Simulation summary

Cu5Ni6Ta (space group P2/m) by SevenNet-l3i5 (machine-learned potential) -> lowest optical phonon frequency at Γ (imaginary shown as negative) 83.43 cm⁻¹
Ta2S3 (space group P21/m) by PET-OMAD-S (machine-learned potential) -> lowest optical phonon frequency at Γ (imaginary shown as negative) 82.79 cm⁻¹
Co2BaSi2 (space group I4/mmm) by MACE-MPA-0 (machine-learned potential) -> lowest optical phonon frequency at Γ (imaginary shown as negative) 110.7 cm⁻¹
Ti2Se3 (space group P21/m) by PET-OMat-S (machine-learned potential) -> lowest optical phonon frequency at Γ (imaginary shown as negative) 93.02 cm⁻¹
BiInAu2Ba (space group I-4m2) by DFT-PBEsol -> lowest optical phonon frequency at Γ (imaginary shown as negative) 35.63 cm⁻¹
InTi4GeN2 (space group P-6m2) by DFT-PBEsol -> lowest optical phonon frequency at Γ (imaginary shown as negative) 76.42 cm⁻¹
AuPt2Ru (space group R-3m) by DFT-PBEsol -> lowest optical phonon frequency at Γ (imaginary shown as negative) 50.38 cm⁻¹
CuYP (space group P-6m2) by PET-OMat-S (machine-learned potential) -> lowest optical phonon frequency at Γ (imaginary shown as negative) 103.3 cm⁻¹
ordered Cs0.5Li0.5I (space group P4/nmm) by rev-vdW-DF2 -> lowest optical phonon frequency at Γ (imaginary shown as negative) 22.63 cm⁻¹
Ni3Nb (space group P63/mmc) by PET-OMat-S (machine-learned potential) -> lowest optical phonon frequency at Γ (imaginary shown as negative) 123.4 cm⁻¹
Y5CN4 (space group R-3m) by DFT-r2SCAN -> lowest optical phonon frequency at Γ (imaginary shown as negative) 87.56 cm⁻¹
Zr2ZnIn (space group P4/mmm) by PET-MAD-S 1.6 (machine-learned potential) -> lowest optical phonon frequency at Γ (imaginary shown as negative) 105.3 cm⁻¹